DFT results

* AuScO2 (space group P63/mmc): r²SCAN+U+rVV10 (remark: with spin-orbit coupling) decomposition energy (negative if stable) 43 meV per atom
* orthorhombic AuSb (space group Pmma): r²SCAN+rVV10 (remark: with spin-orbit coupling) decomposition energy (negative if stable) 103 meV per atom
* Gd16Bi15SbO48 (space group R3): r²SCAN (remark: with spin-orbit coupling) decomposition energy (negative if stable) 109 meV per atom
* hexagonal CsTlO₂ (space group P6₃/mmc): r²SCAN (remark: with spin-orbit coupling) decomposition energy (negative if stable) 32 meV per atom
* monoclinic BiSc₁₁W₁₂O₄₈ (space group P2/m): r²SCAN+U (remark: with spin-orbit coupling) decomposition energy (negative if stable) 27 meV per atom
* Mg5Pd6Bi (space group Cmmm): r²SCAN (remark: with spin-orbit coupling) decomposition energy (negative if stable) 35 meV per atom
* tetragonal AgCuCdSiTe₄ (space group I-4): r²SCAN+rVV10 decomposition energy (negative if stable) 6 meV per atom
* monoclinic SbTe₂ (space group C2/m): optB86b-vdW (remark: with spin-orbit coupling) decomposition energy (negative if stable) 41 meV per atom
* monoclinic Sr₇PbNb₁₆O₃₂ (space group Cm): r²SCANh (remark: with spin-orbit coupling) decomposition energy (negative if stable) 32 meV per atom
* monoclinic Bi₂₄InGa₇O₄₈ (space group Cm): r²SCANh (remark: with spin-orbit coupling) decomposition energy (negative if stable) 92 meV per atom
* monoclinic Ta₁₁Ga₄ (space group P2/m): r²SCAN (remark: with spin-orbit coupling) decomposition energy (negative if stable) 42 meV per atom